Simulation summary

r2SCAN+rVV10 run on TaNb2S6 (C2/m) finished: states at the Fermi level = 0.41 per eV per atom
r2SCAN meta-GGA run on ScNiSi2 (Immm) finished: states at the Fermi level = 0.36 per eV per atom
r2SCAN meta-GGA run on ZrTa2N (P4/nmm) finished: states at the Fermi level = 0.62 per eV per atom
r2SCAN meta-GGA run on Ni5GaAl2 (Cmmm) finished: states at the Fermi level = 0.48 per eV per atom
r2SCAN meta-GGA run on Rb3AgHg2F9 (P-3m1) finished: states at the Fermi level = 0.13 per eV per atom
r2SCAN meta-GGA run on Ca2AuZn3Ge4 (P-4m2) finished: states at the Fermi level = 0.26 per eV per atom
r2SCAN meta-GGA run on Sc3ZrAl2 (P4/mmm) finished: states at the Fermi level = 0.66 per eV per atom
r2SCAN meta-GGA run on BaSi (Pnma) finished: states at the Fermi level = 0.18 per eV per atom
r2SCAN meta-GGA run on AgPdSe4 (P2/m) finished: states at the Fermi level = 0.43 per eV per atom
r2SCAN+rVV10 run on BaSrSb2As2 (Pm) finished: states at the Fermi level = 0.29 per eV per atom
r2SCAN meta-GGA run on LaZnAlGe2 (P3m1) finished: states at the Fermi level = 0.10 per eV per atom
r2SCAN meta-GGA run on CaPdZn (Pnma) finished: states at the Fermi level = 0.35 per eV per atom